Gd-doped monoclinic HfO2 (P21/c) with Gd on 6.25% of cation sites and charge-compensating vacancies on 1.56% of O sites, εxx = εyy = +3% referred to the polar phase's (001) plane, this phase's own lowest-energy orientation, one SQS realization, Hf30Gd2O63 by r2SCAN+rVV10 -> average AIM (Bader) charge of Gd 2.20 e, average AIM (Bader) charge of Hf 2.72 e, average AIM (Bader) charge of O -1.36 e
polar Pca2₁ phase of Hf0.5Zr0.5O2 with 6.25 cat.% Gd and compensating vacancies on 1.56% of O sites, εxx = εyy = +3% referred to the polar phase's (001) plane, this phase's own lowest-energy orientation, one SQS realization, Hf15Zr15Gd2O63 by r2SCAN+rVV10 -> average AIM (Bader) charge of Gd 2.20 e, average AIM (Bader) charge of Hf 2.73 e, average AIM (Bader) charge of Zr 2.68 e, average AIM (Bader) charge of O -1.36 e
polar Pca2₁ phase of ZrO2 with 6.25 cat.% Gd and compensating vacancies on 1.56% of O sites, εxx = εyy = -2% referred to the polar phase's (111) plane, this phase's own lowest-energy orientation, one SQS realization, Zr30Gd2O63 by r2SCAN+rVV10 (remark: the best-oriented polar phase is strongly distorted) -> average AIM (Bader) charge of Gd 2.22 e, average AIM (Bader) charge of Zr 2.69 e, average AIM (Bader) charge of O -1.35 e